DFT results

formula  space group  case  functional  remark  result
a shorted capacitor of wurtzite Ga0.67Sc0.33N (0001) between N-ended MoN(0001) electrodes  -  8 cation planes thick, ordered alloy with zigzag chains of the rarer cation, NiAs-type MoN strained to fit the film, abrupt single-domain model  PBEsol on r²SCAN+rVV10 geometries  the same calculation in HSE06 missed its lab check; an electrode reconstructed  electron barrier (interface that the polarization points away from) 2.50 eV; electron barrier (interface that the polarization points toward) 2.28 eV; hole barrier (interface that the polarization points away from) 0.53 eV; hole barrier (interface that the polarization points toward) 0.74 eV
wurtzite-structure AlN containing 16.7 at.% magnesium and 16.7 at.% tin relative to total cations  -  fully relaxed, single Al32Mg8Sn8N48 SQS, single domain  DFT-HSE06  not checked against measurements  piezoelectric constant e33 1.53 C/m²; piezoelectric constant e31 -0.63 C/m²; piezoelectric constant e15 -0.37 C/m²; piezoelectric constant e31,f of a clamped film -1.12 C/m²
4H-SiC  P6_3mc, hexagonal  (As_Si + V_Si) complex, 4H polytype, charge -1, spin 1, on the quasi-cubic site of Si and the quasi-cubic site of Si, about C1 symmetry, nucleus: Si with 4 C at 1.83 to 1.90 Å, 1.83 Å from the atom with the most spin, the higher in isotropic coupling's size of 2 such  DFT-HSE06  -  net spin on the atom (in its Voronoi cell) 0.006 electrons; net s spin on the atom (in its PAW sphere) -0.004 electrons; net p spin on the atom (in its PAW sphere) -0.008 electrons; net d spin on the atom (in its PAW sphere) 0.011 electrons
acac* + O* → CH3C(O)CC(CH3)O* + OH* on the Mo(110) surface  -  acac: acetylacetonate  harmonic transition-state theory on rev-vdW-DF2  this method missed its lab check on barriers  log10 of the forward rate constant in s⁻¹ (200 °C, per site at unit coverages) -2.0; log10 of the forward rate constant in s⁻¹ (300 °C, per site at unit coverages) 0.7; log10 of the forward rate constant in s⁻¹ (400 °C, per site at unit coverages) 2.6; log10 of the backward rate constant in s⁻¹ (300 °C, per site at unit coverages) 5.1